DFT results

Compound  Symmetry  Case  Functional  Calculated band-gap energy [eV]
InAlSe3  Cmc21  +3% biaxial strain in the (010) plane  HSE06+D3  1.70
Cs2SnCl4I2  I4/mmm  -  WC  1.20
W2MoS5Te  P3m1  -  HSE06+D3(BJ)  0.72
Na3CrH6  C2/m  -1.5% biaxial strain in the (001) plane  HSE06 hybrid DFT  4.45
TaNbPdSe6  Cm  fixed TaNbPdS6 cell  HSE06 hybrid DFT  0.00
NaP3O8  C2/m  -3% uniaxial strain along [001], other dimensions held  HSE06 hybrid DFT  6.83
C12H10Cl2HgN2O4  P-1  under 2 GPa pressure  DFT-LDA  1.68
CaH2  P4_2/mnm  -  PBE0  5.20
YNb2Al4  I4/mmm  -  PBEsol+SOC  0.00
B2SbAs  Cm  uniaxially strained by +3% along [100]  evGW0@r2SCAN  1.13
NbHf2Te3SSe2  Cm  -  HSE12s+SOC  0.00
ordered Sc0.5Al0.25Ga0.25N  Pm  under 20 GPa pressure  B1WC  2.72